crystal; space group; case; theory; remark; result
amorphous-phase Ga2O3; -; "O atom (bonded to 2 Ga; 3.07 Å from the defect) at an O vacancy holding one H (charge +1; as H on metal; the missing O was bonded to 4 Ga; nearest metals Ga at 1.8 Å, Ga at 2.1 Å, Ga at 2.2 Å, Ga at 2.3 Å and Ga at 3.4 Å)"; DFT (r2SCAN); "such values missed their lab check; a learned potential made the glass"; "C_Q(¹⁷O) 4.76 MHz; η (EFG) 0.89"
gas-phase negative ion formation via e⁻ + ZrCl2(NH2) → ZrCl(NH2)⁻ + Cl; -; -; ωB97M-V//ωB97X-D3(BJ); not checked against measurements; reaction threshold energy from thermochemistry at 0 K 4.43 eV
zinc-blende BP; F-43m; Y on B's site; DD-RSH-CAM; "not converged with the cell's size; a charge may not be stable"; "(+/2+) thermodynamic transition level above the valence band edge 0.29 eV; (+/2+) thermodynamic transition level below the conduction band edge 1.66 eV"
free pair of neutral iron and iodine atoms; -; b = 0 trajectory on the lowest electronic state found, as a function of relative translational energy; scalar-relativistic CCSD(T); not checked against measurements; "turning-point distance for a collision energy of 1 eV 1.948 Å; turning-point distance for a collision energy of 3 eV 1.807 Å; turning-point distance for a collision energy of 10 eV 1.620 Å; turning-point distance for a collision energy of 30 eV 1.393 Å; turning-point distance for a collision energy of 300 eV 0.870 Å; turning-point distance for a collision energy of 1000 eV 0.622 Å"